First-principles data

Ba₃Al₂Ge₂ [Immm], (100) face, 10.8 Å thick layer
functional: DFT-PBEsol
DOS within ~0.2 eV of E_F: 0.969 states/eV per atom